Calculated properties

With r2SCANh, we obtain for TlLu₇Ta₈O₃₂ (C2) a magnetic moment of 0.0 μB/atom. Calculations on the (0001) surface of NaCu3Sb2 (R-3m) (slab: large) with r²SCAN yield an adsorption energy of CO by r2SCAN of -0.28 eV. Calculations on the (100) facet of Sr₇CaCr₈O₃₂ (P1) (nonmagnetic calculation) with r²SCAN yield a surface energy of 0.4 J/m2. Calculations on RbNa₂P (Pmmn) with an optimally tuned hybrid with spin-orbit coupling yield a computed band gap of 1.2 eV. With r2SCAN+rVV10, we obtain for LaTiSb₃ (Pbcm) a formation energy of -0.9 eV/atom. With r²SCAN, we obtain for Hf₂Al₄C₅ (R3̄m) a density of 6.71 g/cm³, an energy above competing phases of 19 meV/atom, a cohesive energy of 6.45 eV/atom and a states at Fermi level of 0.16 per eV per atom. With revTPSS, we obtain for Zr₃Cu₄Ge₆ (I4/mmm) a magnetic moment of 0.0 μB/atom. Calculations on the (001) facet of Nb₂Se (P4/nmm) with rev-vdW-DF2 yield a work function of 4.2 eV. With r²SCAN, we obtain for the (121) facet of Hf₃P (P4₂/n) a work function of 3.7 eV. Calculations on Sr₅Bi₂O₂ (P4/mmm) with py-sc-fermi, on r2SCAN's energies with HSE06's band edges (remark: for the dopant alone) yield a log10 of the free electrons per cm³ at 300 K of 19.9 and a Fermi level at 300 K, below the conduction-band bottom of -0.20 eV. With r2SCAN+rVV10, we obtain for the (010) facet of KBiO₂ (C2/c) a semilocal electron affinity of 1.90 eV and a semilocal ionisation energy of 3.92 eV. With r²SCAN, we obtain for Zintl phase sodium thallide a density of 7.19 g/cm³, an energy above competing phases of -16 meV/atom, a cohesive energy of 1.75 eV/atom and a states at Fermi level of 0.26 per eV per atom. Calculations on Nd2BC (C2/m) with r2SCAN+D4 yield a bulk modulus of 51 GPa. With r²SCAN, we obtain for TmNi₂Ge₂ (I4/mmm) (remark: 4f moments left out) a magnetic moment of 0.0 μB/atom. Calculations on Sc2TeO6 (P42/mnm) with the study of doping limits (r2SCAN, against HSE06's band edges) yield a p-type doping limit above the valence-band top of 1.31 eV. With r²SCAN, we obtain for Ba₃Sc₄O₉ (R3̄) a density of 5.30 g/cm³ and a cohesive energy of 6.51 eV/atom. Calculations on a dilute solid solution of silver in HfTa₂N (P4/nmm) with r²SCAN yield a heat of solution of Ag of 1.13 eV, a heat of solution of Ag at saturation of 1.13 eV and a change of volume by one atom of Ag of -2.1 Å³. With r²SCAN, we obtain for the (101) facet of CoSn₂ (cobalt distannide) (I4/mcm) a surface energy of 0.7 J/m2. Calculations on the (221) facet of Ba₃MgO (Pm3̄m) with r2SCAN+rVV10 yield a surface energy of 0.5 J/m2. Calculations on the (110) facet of Ni₅InAl₂ (Cmmm) (nonmagnetic calculation) with r²SCAN yield a work function of 4.7 eV. Calculations on the (001) facet of Zr₄GeTe₅ (C2/m) with r2SCAN+rVV10 yield a surface energy of 0.5 J/m2. With r²SCAN, we obtain for Y₃GaO₆ (Cmc2₁) a formation energy of -3.4 eV/atom. With the study of adsorption in HSE06 (starting from r2SCAN+rVV10's structures), we obtain for the (001) facet of C₂N₂ (cyanogen) (Pbca) an adsorption energy of CO by HSE06 of -0.02 eV. With band alignment (HSE06, as a correction to r2SCAN), we obtain for the (001) surface of Mg2TiO4 (P4122) a barrier for electrons from GaN by HSE06 of 1.30 eV, a barrier for holes from GaN by HSE06 of 0.82 eV and a limiting barrier from GaN by HSE06 at the most stable face of 0.82 eV.